Computed values

[r2SCAN] Mg2MoPd9 (P4/mmm), neutral Pd vacancy (site 3 of 4), 48-atom cell: average outward displacement of the defect's nearest neighbors = -0.027 Å, maximum change in position of a host atom = 0.066 Å
[r2SCAN] HfZrTi4N6 (P3m1), neutral Hf-on-Ti antisite (site 1 of 4), 48-atom cell: average outward displacement of the defect's nearest neighbors = 0.040 Å, maximum change in position of a host atom = 0.056 Å
[r2SCAN] PtAu2Zn (P4/mmm), neutral Au vacancy, 32-atom cell: average outward displacement of the defect's nearest neighbors = -0.081 Å, maximum change in position of a host atom = 0.149 Å
[r2SCAN] Ti₂NiAl (#123), neutral vacancy on the nickel sublattice, 32-site supercell: average outward displacement of the defect's nearest neighbors = 0.006 Å, maximum change in position of a host atom = 0.091 Å
[r2SCAN] Zr4MoIn3 (P4/mmm), neutral In vacancy (12-fold site), 32-atom cell: average outward displacement of the defect's nearest neighbors = -0.046 Å, maximum change in position of a host atom = 0.130 Å
[r2SCAN] TiWB₂ (#38), neutral vacancy on the titanium sublattice, 28-site supercell: average outward displacement of the defect's nearest neighbors = -0.016 Å, maximum change in position of a host atom = 0.043 Å
[r2SCAN] HfZr5N3 (Cmmm), neutral Zr vacancy (site 2 of 4), 36-atom cell: average outward displacement of the defect's nearest neighbors = 0.045 Å, maximum change in position of a host atom = 0.101 Å
[r2SCAN] LaAg2Zn (R-3m), neutral Ag-on-Zn antisite, 32-atom cell: average outward displacement of the defect's nearest neighbors = 0.056 Å, maximum change in position of a host atom = 0.056 Å